Simulation summary

| compound | system | functional | remark | isotropic hyperfine coupling constant A_iso of the 75As nucleus with the most spin density, charge state -1 [MHz] |
|---|---|---|---|---|
| arsenic on the gallium site near the interface of Al2O3 on cation-terminated In0.5Ga0.5As(001) | 0.6 Å into the In0.5Ga0.5As from interface 1, the upper cation-terminated (001) face of In0.5Ga0.5As against Al2O3, at a site bonded to 2 As + 2 O | HSE06 hybrid DFT | one site in one model; this method missed its lab check | 305.9 |